DFT results

When the reaction Mo(PhEt)2* → Mo(cyclo[C(CHCH3)CHCHCHCHCH])(PhEt)* + H* on Mo(321) precovered with 0.6 PhEt per nm² (1.67 nm² cell, PhEt: ethylbenzene) is calculated with optB88-vdW//rev-vdW-DF2 (remark: the same calculation in rev-vdW-DF2 missed its lab check on clean surfaces' barriers; an adsorbate's ring lies on the surface, and has nearly left its metal), the intrinsic activation energy of the surface step, from the adsorbed reactant is 0.65 eV.
We ran HISS on H_i near the Al$_{2}$O$_{3}$/In$_{0.5}$Ga$_{0.5}$As(110) interface (0.2 Å into the amorphous Al2O3 from interface 2, the lower (110) face of In0.5Ga0.5As against Al2O3, bonded to 1 As at charge +1, bonded to 1 Al + 1 Ga at charge -1) (remark: one site in one model; one charge is only metastable; the H stays a proton, with its electrons on the stack's own atoms; the same calculation in HSE06 missed its lab check) and found that its defect transition level (+1/0) above E$_{V}$ of In$_{0.5}$Ga$_{0.5}$As is 1.34 eV.
We ran LC-ωPBE-D3(BJ)/SMD//B3LYP-D4 on the aqueous cleavage of the Si-O bond of Si(CH=CH2)(CH3)2-OSiH3 (a cluster model of a silylated oxide or low-k film) by HF (with 3 extra explicit water molecules and 1 M etchant, via an associative route) (remark: this method missed its lab check) and found that its ΔG‡(25 °C, largest rise from reactants or any earlier minimum) is 101.5 kJ/mol and its log10 of the pseudo-first-order Eyring rate constant per bond in s⁻¹ at 25 °C and 1 mol/L etchant is -5.0.
We ran DFT-r2SCAN on a Zn atom (bonded to 4 O and 1 H; to 4 O without the defect; 1.85 Å from the defect) at an O vacancy with one H 2.8 Å away (charge -1; as H on metal; the missing O was bonded to 3 Ga; the metals nearest to the vacant site are Ga at 1.5 Å, Ga at 1.6 Å, Ga at 2.5 Å, Zn at 3.3 Å and Zn at 3.7 Å) in amorphous GaZnO_x (Ga/Zn = 1/2) (remark: such values missed their lab check; a learned potential made the glass; metals trap two of the electrons, and in HSE06 such forms are almost never as stable as charge +1) and found that its nuclear quadrupole coupling constant C_Q of ⁶⁷Zn is 15.6 MHz and its quadrupole asymmetry parameter η is 0.48.
When interstitial-type O defect near the boundary of non-crystalline HfO$_{2}$ on non-crystalline InGa$_{3}$Zn$_{2}$O$_{8}$ (5.9 Å into the amorphous InGa3Zn2O8 from interface 1, bonded to 1 Ga + 1 O + 1 Zn at charge 0, bonded to 3 Ga at charge -2) is calculated with DFT-HSE06 (remark: one site in one model; shallow levels aren't counted; includes a wider rearrangement of the stack; its depth differs with its charge), the equilibrium charge state for E$_{F}$ = E$_{VBM}$ of a-InGa$_{3}$Zn$_{2}$O$_{8}$ is 0.00 e and the equilibrium charge state at E$_{F}$ = E$_{C}$ in a-InGa$_{3}$Zn$_{2}$O$_{8}$ is -2 e.
We ran r2SCAN+rVV10 on ClF$_{3}$ bound to hydroxylated bixbyite-phase In$_{2}$O$_{3}$(111), areal density of bridging OH 3.4/nm² (molecularly adsorbed at 0.56 per nm²) (remark: partly dissociated, with a bond stretched by over 18%; at best metastable, as a reacted form is lower in r2SCAN+rVV10) and found that its distortion energy of the surface on adsorption is 0.75 eV, its E$_{def}$(adsorbate) is 1.31 eV, its interaction energy of the strained adsorbate and surface in the distortion/interaction analysis is -3.94 eV, its nonlocal dispersion component of E$_{ads}$ is -0.26 eV, its zero-point energy change upon adsorption (ΔZPE) is 0.02 eV and its maximum adsorbate vibrational wavenumber (harmonic approximation) is 646 cm^-1.
We ran TASK on r2SCAN geometries on Ge_N-doped cubic BN (F-43m) at 1.56% N-site occupancy (1.3×10^21 cm^-3) (periodic dopant array, charge state q = 0, cell fixed to the undoped r2SCAN lattice, local symmetry 3m, no SOC) (remark: not checked against measurements; another form is close in energy, and other methods may prefer it) and found that its calculated mean position of the majority-spin Ge p level in the band gap with respect to the valence band top is 1.75 eV, its calculated majority-spin Ge p gap-level bottom above the VBM is 1.46 eV, its calculated top of the majority-spin-channel Ge p defect band in the gap, referenced to the VBM is 2.04 eV, its majority-spin Ge p gap-state occupancy is 100 % and its Ge weight of the majority-spin Ge p gap level is 34 %.
We ran r2SCAN molecular dynamics on the recoil ejection of Al from the surface of AlN(10$\bar{1}$0) fully terminated with F on the top Al atoms and H on the top N atoms, one per atom (0.93 nm² slab at 0 K, Al launched at 23.61 eV along the outward normal from 2.45 Å below the top atom, 4 bonds to substrate N, single run) and found that its E$_{kin}$,⊥ of the Al atom at 91.17 fs is 2.77 eV.
When Ru(CH$_{2}$CHCHCH$_{2}$)(CO)$_{3}$* → Ru(CH$_{2}$CHCHCH$_{2}$)(CO)$_{2}$* + CO* on NH-precovered Ru(0001) (7.5 NH/nm²) (surface cell area 1.59 nm²) is calculated with harmonic transition-state theory on r2SCAN+rVV10//rev-vdW-DF2 (remark: the same calculation in rev-vdW-DF2 missed its lab check on clean surfaces' barriers; a ligand is bound by another atom than usual; the layer has a lower arrangement that the search missed; may be too fast, as any rise to the separated fragments isn't counted), the log10 k$_{f}$(200 °C) in s⁻¹ is 11.6, the log10 k$_{f}$(300 °C) in s⁻¹ is 11.9 and the log10 k$_{f}$(400 °C) in s⁻¹ is 12.1.
When gaseous La(NH2)(NEtMe) (name: amido(ethylmethylamido)lanthanum) is calculated with ωB97M-V//ωB97X-D3(BJ) (remark: not checked against measurements), the adiabatic EA is 0.61 eV.
When the reaction Si-O + CH3OH → Si-OCH3 + H-O of one molecule with one Si-O bond in non-crystalline SiO$_{2}$ with 1 mol of OH per 6 mol of Si (simulation cell Si$_{36}$O$_{75}$H$_{6}$) (for the bond with the lowest-energy transition state found) is calculated with r2SCAN+rVV10 (remark: barely checked against measurements; the glass is a bond-switching model; probably about 0.2 eV too low, to judge by coupled cluster on molecules), the transition-state energy above the molecule's lowest state beside the bond is 0.76 eV.
When B replacing C paired with S replacing C (BC–SC) in 4H-SiC (4H polytype, charge 0, spin 1/2, on the hexagonal site of C and the quasi-cubic site of C, about C1 symmetry, nucleus: Si with 4 C at 1.88 to 1.90 Å, 2.73 Å from the atom with the most spin) is calculated with r2SCAN on HSE06 geometries (remark: probably depends on the cell's size; the isotropic part lacks core polarization), the isotropic HFCC of ²⁹Si is 5.82 MHz and the anisotropic part b of the silicon-29 hyperfine interaction (where A∥ = a + 2b) is -2.25 MHz.
When an O atom (bonded to 4 In at 2.15 to 2.28 Å) in amorphous InGaO_x (In/Ga = 3/1) (undefected host, quenched structure no. 6) is calculated with DFT-r2SCAN (remark: such values missed their lab check; a learned potential made the glass), the ¹⁷O quadrupolar coupling constant C_Q is 2.98 MHz and the quadrupole asymmetry parameter η is 0.48.
We ran DFT-r2SCAN on F replacing Te paired with a Cd vacancy defect (FTe–VCd) in cubic CdTe (charge -1, atom: Te with 3 Cd at 2.77 to 2.79 Å, 2.5 Å from the defect) and found that its ground-state Bader charge of Te is -0.53 e and its Δq$_{Bader}$(Te) relative to the pristine bulk is 0.07 e.
When BAs [F$\bar{4}$3m] (shear plane (111), shear direction [1$\bar{1}$0], remaining stresses zero) is calculated with DFT-r2SCAN, the B-As bond length (most elongated bond of this type) under a shear strain of 17.5% is 2.113 Å, the B-As bond length (most elongated bond of this type) under a shear strain of 21% is 2.129 Å, the B-As bond length (most elongated bond of this type) under a shear strain of 24.5% is 2.148 Å, the B-As bond length (most elongated bond of this type) under a shear strain of 28% is 2.169 Å, the B-As bond length (most elongated bond of this type) under a shear strain of 31.5% is 2.200 Å and the B-As bond length (most elongated bond of this type) under a shear strain of 35% is 2.239 Å.
We ran RPBE//r2SCAN+rVV10 on the reaction NH3(g) → NH2* + H* (dissociative adsorption; NH2 goes to the In adatom and H to the N rest atom) at an adatom and the nearest rest atom (bare In and bare N) on 2×2 In adatom structure of clean InN(000$\bar{1}$) (1.30 nm² surface cell) (remark: not checked against measurements) and found that its adsorption energy prior to reaction, negative for binding is -0.61 eV and its reaction energy from separated reactants to product is -2.00 eV.
When O interstitial in 2:1:3 (In:Ga:Zn) amorphous In-Ga-Zn oxide (at a site where it rests at charge 0 as a peroxide ion, with O bonded to Zn at 1.98 Å, Zn at 2.06 Å, Zn at 2.07 Å, and O bonded to Zn at 1.92 Å, In at 2.20 Å) is calculated with DFT-r2SCAN (remark: a learned potential made the glass; not checked against measurements, and a related check on crystals missed; a single hole may be bound too weakly; one site in one model), the trap depth E$_{c}$ − E$_{t}$ (-1/0) is 0.54 eV, the trap depth E$_{c}$ − E$_{t}$ (-2/-1) is 0.81 eV, the trap level E$_{t}$ − E$_{v}$ (-1/0) is 0.59 eV and the trap level E$_{t}$ − E$_{v}$ (-2/-1) is 0.32 eV.
We ran r2SCAN+rVV10 on perovskite BaTiO$_{3}$ with 2 Ba replaced by Nd and 2 Ti by Al in a supercell of 8 formula units (single SQS, zero stress, space group Cm, pseudocubic a ≤ b ≤ c) (remark: this method missed its lab check; the cell is polar, so this may be a frozen ferroelectric's response) and found that its soft TO mode frequency for E ∥ a is 62 cm^-1, its soft-mode frequency along the b axis is 94 cm^-1, its soft phonon frequency for polarization along c is 94 cm^-1, its relative weight of the soft mode in the phonon part of the permittivity (E ∥ a) is 0.54, its soft-mode fraction of the ionic dielectric tensor component ε$_{ion}$,bb is 0.14 and its relative contribution of the soft mode to the lattice dielectric constant along c is 0.14.
When the ligand transfer F* + Si(CH3)4 → CH3* + SiF(CH3)3, which hands CH3 to a top Ga atom (originally bonded to 3 N and 3 F) on GaN(0001) at θ(F) = 0.75 ML with respect to top-layer Ga (1.40 nm² surface cell) is calculated with r2SCAN+rVV10 (remark: this method missed its lab check on barriers; a higher saddle may lie on the way; the polar slab has an unscreened field), the forward activation barrier starting from the adsorbed reactant is 0.61 eV, the transition state energy with respect to the separated reactants is -0.52 eV and the reverse activation energy from the adsorbed products is 1.16 eV.
We ran r2SCAN+rVV10 on the reaction O-H* + MoCl5 → O-MoCl4* + HCl (first ligand exchange) on monoclinic HfO$_{2}$($\bar{1}$11) with hydroxyl coverages of 2.3 OH/nm² (terminal) and 2.3 OH/nm² (bridging) (1.31 nm² surface cell) and found that its ΔZPE of the transition state relative to the separated reactants is -0.11 eV and its zero-point energy correction to the reaction energy from the separated reactants to the separated products is -0.10 eV.
When an H atom (neighbours Zn at 1.75 Å (which has 3 O), In at 1.98 Å (4 O), In at 2.02 Å (4 O); nearest O at 2.55 and 2.61 Å) at an O vacancy holding one H (charge 0; as H on metal; the missing O was bonded to 3 In; nearest metals In at 1.8 Å, In at 2.0 Å, In at 2.2 Å, Zn at 3.1 Å and Zn at 3.3 Å) in a-InGaZnO$_{4}$ (low density, 4.75 g/cc) is calculated with DFT-r2SCAN (remark: a learned potential made the glass; it may ionize in a larger cell; this form is never the stable one in HSE06), the s-projected atomic spin population (PAW sphere) is 0.040 electrons.
We ran rev-vdW-DF2 on ZrCl2 adsorbed on Al-terminated D023-ZrAl3(110) and found that its q$_{ads}$ (Bader) is -0.03 e, its work function shift on adsorption at 1 adsorbate per 1.47 nm² is 0.35 eV and its wavenumber of the stiffest harmonic adsorbate mode is 352 cm^-1.
When SiMe3(NMe2) adsorbed on bare Ge(111), with adatoms and rest atoms (2×2) (molecularly adsorbed at 0.60 per nm²) is calculated with RPBE-D3//r2SCAN+rVV10 (remark: the same calculation in r2SCAN+rVV10 missed its lab check), the electronic adsorption energy ΔE$_{ads}$, exothermic negative is -0.67 eV.
When an interstitial O atom close to the interface of amorphous HfO$_{2}$ with single-layer MoS$_{2}$ (0.4 Å into the monolayer MoS2 from interface 1, bonded to 3 Hf at charge +1, bonded to 3 Hf at charge -2) is calculated with HSE06+D3(BJ) (remark: one site in one model; one charge is only metastable; includes a wider rearrangement of the stack; the defect moves or rebonds away from this site; not converged with the cell's size; its depth differs with its charge; this method missed its lab check; includes rebonding), the configuration coordinate displacement ΔQ for the 0/-1 transition is 15.3 amu^½ Å.
We ran PBEsol on HSE06 geometries on vanadium replacing Hf in zircon-type HfSiO$_{4}$ (charge -1, spin 1, about Cs symmetry, nucleus: O with 1 Si at 1.62 Å, 1 V at 2.16 Å and 1 Hf at 2.21 Å, 2.16 Å from the atom with the most spin) and found that its isotropic part of the ¹⁷O hyperfine tensor is 1.91 MHz, its A$_{dip}$(¹⁷O) (A∥ = A$_{iso}$ + 2A_dip) is 0.54 MHz, its nuclear quadrupole coupling constant of ¹⁷O is 3.00 MHz and its net unpaired spin inside the atomic Voronoi polyhedron is 0.022 electrons.
We ran detailed balance with unit sticking on rev-vdW-DF2 on CH$_{3}$N(CH$_{3}$)CH$_{2}$CHCH$_{2}$ adsorbate on Ni$_{2}$Al$_{3}$(10$\bar{1}$1), Al-terminated (remark: this method missed its lab check on binding energies) and found that its log10(k$_{des}$/s⁻¹) at 200 °C is -7.5, its log10(k$_{des}$/s⁻¹) at 300 °C is -2.7 and its log10(k$_{des}$/s⁻¹) at 400 °C is 0.6.
When Sr replacing Y (SrY) in YAl$_{3}$N$_{4}$ [Cm] (chemically ordered alloy) is calculated with DD-RSH-CAM (remark: a further charge may be stable; this method missed its lab check), the maximum stable charge state, q$_{max}$ is 3 e and the lowest thermodynamically stable charge state is -1 e.
We ran TASK on a regular Si-Si bond with added N near the interface of Si4O5N2 on Si(001) (0.1 Å into the amorphous Si4O5N2 from interface 2) (remark: one site in one model; the defect moves or rebonds away from this site; the same calculation in HSE06 missed its lab check) and found that its 0/-1 trap level above the silicon valence band edge is 0.53 eV.
When HfO$_{2}$ in the polar orthorhombic (Pca2₁) phase with anion-site C (1.56%) and compensating vacancies on 1.56% of the O sites (Hf$_{32}$CO$_{62}$ cell at zero stress, coherent polarization reversal via the tetragonal structure) is calculated with DFT (LDA) (remark: not checked against measurements), the polarisation switching barrier is 43.5 meV per formula unit, the energy offset of the reversed-polarization state from the starting state, without dopant migration is 0.0 meV per formula unit and the switched charge density along c divided by two (P$_{s}$) is 50.5 μC/cm².
When Si2H6 adsorbed on Si-terminated IrSi(011) (axes b < a < c) precovered with 2.5 CH2CHCH2 per nm² (surface cell area 1.57 nm²) is calculated with rev-vdW-DF2 (remark: this method missed its lab check on clean surfaces; it may split as it lands), the adsorbate binding energy (negative = attractive) is -0.35 eV.
We ran DFT-HSE06 on missing oxygen atom in amorphous In-Sn oxide with an In-to-Sn atomic ratio of 1:1 (O environment 2In + 1Sn, 5-site mean) (remark: a learned potential made the glass; probably too shallow; leaves out levels buried in the valence band; some of its traps are shallow in r2SCAN, and may ionise in a larger cell) and found that its ε$_{def}$ − E$_{CBM}$ (occupied Kohn-Sham level), q = 0 is -0.94 eV.
When Si–Si bond rupture on H₂O attack in aqueous medium (silicon represented by the cluster SiH$_{2}$(SiH$_{3}$)–SiH$_{3}$) (extra explicit H2O: 4, medium: pure water, mechanism: direct with no adduct, not the lowest path found) is calculated with PBE0-D3(BJ)/SMD//B3LYP-D4 (remark: this method missed its lab check), the ΔG‡(25 °C, largest rise from reactants or any earlier minimum) is 122.7 kJ/mol.